Computed values

When Ca₃AlAs₃ [P6₃/m] is calculated with DFT (r2SCAN), the E_f is -1.17 eV per atom. We ran DFT (r2SCAN) on Cs2EuO2 [P-1] and found that its E_f is -1.96 eV per atom. We ran DFT (r2SCAN) on Nb₂Cr₄C₃ [P4/nmm] and found that its E_f is -0.21 eV per atom. We ran r2SCAN+rVV10 on Zn₃CoTe₅ [P2₁] and found that its E_f is -0.36 eV per atom. When NaNi4O8 [C2/m] is calculated with DFT (r2SCAN), the E_f is -1.08 eV per atom. When Ti₅Fe₂C₅Sb [P4/mmm] is calculated with DFT (PBEsol), the E_f is -0.65 eV per atom. We ran r2SCAN+rVV10 on SnNb2O5 [P1] and found that its E_f is -2.50 eV per atom. We ran r2SCAN+rVV10 on YbGeN₂ [I-42d] and found that its E_f is -0.84 eV per atom. We ran r2SCAN+rVV10 on Nb₂Fe₃Zn [P6₃/mmc] and found that its E_f is -0.07 eV per atom. When Mn₂CoSi₃ [Pnma] is calculated with DFT (r2SCAN), the E_f is -0.27 eV per atom. When RbAgSnBi₂ [I4/mmm] is calculated with DFT (r2SCAN), the E_f is -0.10 eV per atom. We ran DFT (r2SCAN) on Co2Pd3 [I4/mmm] and found that its E_f is 0.01 eV per atom. We ran DFT (r2SCAN) on Ti₇Si₃ [P-1] and found that its E_f is -0.62 eV per atom. We ran DFT (r2SCAN) on TaNb₇Mn₁₆Sn₈ [F-43m] and found that its E_f is -0.09 eV per atom. We ran r2SCAN+rVV10 on TiVO4(NO3) [Imm2] and found that its E_f is -1.96 eV per atom. We ran DFT (r2SCAN) on Si₃BN₅ [R-3] and found that its E_f is -1.26 eV per atom.